When rhombohedral bismuth in R-3m, no. 166 is calculated with HSE06 with spin-orbit coupling, the narrowing of HSE06's band gap by spin-orbit coupling is 0.00 eV.
When In<sub>2</sub>ScS<sub>4</sub> in Imma, no. 74 is calculated with HSE06 with spin-orbit coupling, the narrowing of HSE06's band gap by spin-orbit coupling is 0.00 eV.
We ran HSE06 with spin-orbit coupling on Bi10Se3 in R-3m and found that its narrowing of HSE06's band gap by spin-orbit coupling is 0.00 eV.
We ran HSE06 with spin-orbit coupling on BiSc<sub>2</sub>Te in Pbcm, no. 57 and found that its narrowing of HSE06's band gap by spin-orbit coupling is 0.00 eV.